First-principles data

Compound; Case; Theory; Remark; E_seg relative to the most stable bulk Ir site (negative = bound) [eV]
yttrium diffusion along the Σ11 (113)[1-10] symmetric tilt grain boundary in face-centered cubic iridium; -; PBEsol; the same calculation in r2SCAN missed its lab check; -1.03
Cl diffusion along the coherent interface of Ir(111) with Ru(0001); 1:1 surface unit cells, twist angle 0°, in-plane strain in Ru of 0.5% and 0.5%; RPBE; "the same calculation in r2SCAN missed its lab check; an idealized interface; the defect probably lies lower away from the interface"; -0.55